Calculated properties

formula  symmetry  case  theory  unit cell dimension a [Å]  lattice constant c [Å]  density [g/cm^3]  ⟨dNN⟩ [Å]
Li2TaNbS6  P4/m  6 GPa  DFT (PBE)  6.249  4.739  4.308  2.444